Q: What does DFT-r2SCAN give for an O atom (bonded to 4 In; 3.17 Å from the defect) at an O vacancy (charge 0; the missing O was bonded to 3 In; nearest metals In at 1.6 Å, In at 2.0 Å, In at 2.1 Å, Zn at 3.6 Å and Zn at 3.6 Å) in a-In-Zn-O (cation ratio In:Zn = 2:1) (remark: such values missed their lab check; a learned potential made the glass; the sign means little, as η is near 1)?
A: The quadrupole coupling C_Q of ¹⁷O is -1.86 MHz and the field-gradient asymmetry η is 0.98.

Q: What does DFT-r2SCAN give for an O atom (bonded to 1 In, 1 Ga and 2 Zn; 3.97 Å from the defect) at an O vacancy holding one H (charge -1; as H on metal; the missing O was bonded to 2 In, 1 Ga and 1 Zn; nearest metals Zn at 2.0 Å, Ga at 2.1 Å, In at 2.3 Å, In at 2.5 Å and In at 3.2 Å) in amorphous In-Ga-Zn oxide (In:Ga:Zn = 3:1:1) (remark: such values missed their lab check; a learned potential made the glass; it may ionize in a larger cell; metals trap two of the electrons, and in HSE06 such forms are almost never as stable as charge +1)?
A: The quadrupole coupling C_Q of ¹⁷O is 2.83 MHz and the field-gradient asymmetry η is 0.16.

Task: estimate the DFT-r2SCAN result for an O atom (bonded to 1 In and 2 Zn; 3.72 Å from the defect) at an O vacancy holding one H (charge +1; as H on metal; the missing O was bonded to 2 In and 2 Zn; nearest metals Zn at 1.9 Å, In at 2.1 Å, In at 2.2 Å, Zn at 2.7 Å and Zn at 3.4 Å) in a-In-Zn-O (cation ratio In:Zn = 1:2) (remark: such values missed their lab check; a learned potential made the glass; includes a lasting rearrangement of the glass).
Answer: quadrupole coupling C_Q of ¹⁷O 4.45 MHz and field-gradient asymmetry η 0.16

Task: estimate the HSE06 on r2SCAN geometries result for an O atom (bonded to 1 Ga and 2 Zn; 3.84 Å from the defect) at an O vacancy (charge 0; the missing O was bonded to 2 Ga and 1 Zn; nearest metals Ga at 1.6 Å, Ga at 1.7 Å, Zn at 2.7 Å, Ga at 3.4 Å and Zn at 3.5 Å) in amorphous In-Ga-Zn-O (In:Ga:Zn = 2:3:1) (remark: such values missed their lab check; a learned potential made the glass).
Answer: quadrupole coupling C_Q of ¹⁷O 4.63 MHz

Q: What does DFT-r2SCAN give for an O atom (bonded to 1 In and 2 Ga at 1.82 to 2.10 Å) (the higher in coupling of 2 such) in amorphous In-Ga-Zn oxide (In:Ga:Zn = 1:4:1) (defect-free, quenched sample 4) (remark: such values missed their lab check; a learned potential made the glass)?
A: The quadrupole coupling C_Q of ¹⁷O is 6.19 MHz and the field-gradient asymmetry η is 0.29.

Task: estimate the LAK on r2SCAN geometries result for an O atom (bonded to 3 Ga; 2.48 Å from the defect) at an O vacancy (charge +2; the missing O was bonded to 3 Ga; nearest metals Ga at 1.7 Å, Ga at 2.1 Å, Ga at 2.2 Å, Ga at 2.5 Å and Ga at 3.3 Å) in a-In-Ga-O (cation ratio In:Ga = 1:5) (remark: such values missed their lab check; a learned potential made the glass).
Answer: quadrupole coupling C_Q of ¹⁷O 3.56 MHz

Task: estimate the LAK on r2SCAN geometries result for an O atom (of a hydroxyl; neighbours Ga at 1.96 Å (which has 5 O), Zn at 2.00 Å (4 O); H at 0.976 Å; 0.98 Å from the defect) at interstitial H (charge +1; as a hydroxyl; nearest metals Ga at 2.4 Å, Zn at 2.6 Å, Zn at 2.6 Å, Ga at 2.8 Å and Zn at 3.1 Å) in amorphous In-Ga-Zn-O (In:Ga:Zn = 1:3:6) (remark: such values missed their lab check; a learned potential made the glass).
Answer: quadrupole coupling C_Q of ¹⁷O -6.04 MHz and field-gradient asymmetry η 0.50

Q: What does HSE06 on r2SCAN geometries give for an O atom (bonded to 2 In, 1 Ga and 1 Zn; 3.38 Å from the defect) at interstitial H (charge -1; as a hydroxyl; nearest metals Zn at 2.6 Å, In at 2.8 Å, Ga at 2.8 Å, In at 2.8 Å and Zn at 2.9 Å) in amorphous In-Ga-Zn-O (In:Ga:Zn = 3:1:2) (remark: such values missed their lab check; a learned potential made the glass; it may ionize in a larger cell; metals trap two of the electrons, and in HSE06 such forms are almost never as stable as charge +1)?
A: The quadrupole coupling C_Q of ¹⁷O is -1.74 MHz.

Task: estimate the DFT-r2SCAN result for an O atom (bonded to 2 In, 1 Ga and 1 Zn; 3.38 Å from the defect) at interstitial H (charge +1; as a hydroxyl; nearest metals In at 2.6 Å, Zn at 2.7 Å, In at 2.8 Å, Zn at 2.9 Å and In at 3.0 Å) in amorphous In-Ga-Zn-O (In:Ga:Zn = 1:2:1) (remark: such values missed their lab check; a learned potential made the glass).
Answer: quadrupole coupling C_Q of ¹⁷O 2.44 MHz and field-gradient asymmetry η 0.80

Task: estimate the HSE06 on r2SCAN geometries result for an O atom (bonded to 2 Ga and 1 Zn at 1.85 to 2.03 Å) in amorphous Ga-Zn oxide (Ga:Zn = 1:1) (defect-free, quenched sample 4) (remark: such values missed their lab check; a learned potential made the glass).
Answer: quadrupole coupling C_Q of ¹⁷O 3.39 MHz

Q: What does LAK on r2SCAN geometries give for an O atom (bonded to 1 In and 2 Ga; 2.54 Å from the defect) at an O vacancy (charge 0; the missing O was bonded to 3 In and 1 Ga; nearest metals In at 1.7 Å, In at 2.0 Å, In at 2.4 Å, Ga at 2.4 Å and Ga at 3.4 Å) in a-In-Ga-O (cation ratio In:Ga = 1:1) (remark: such values missed their lab check; a learned potential made the glass)?
A: The quadrupole coupling C_Q of ¹⁷O is 5.87 MHz.

Q: What does LAK on r2SCAN geometries give for an O atom (bonded to 4 Zn; 3.49 Å from the defect) at an O vacancy holding one H (charge -1; as H on metal; the missing O was bonded to 1 In and 2 Zn; nearest metals Zn at 1.6 Å, Zn at 1.8 Å, In at 1.8 Å, Zn at 2.8 Å and In at 2.9 Å) in amorphous In-Ga-Zn oxide (In:Ga:Zn = 1:1:4) (remark: such values missed their lab check; a learned potential made the glass; metals trap two of the electrons, and in HSE06 such forms are almost never as stable as charge +1)?
A: The quadrupole coupling C_Q of ¹⁷O is 0.87 MHz.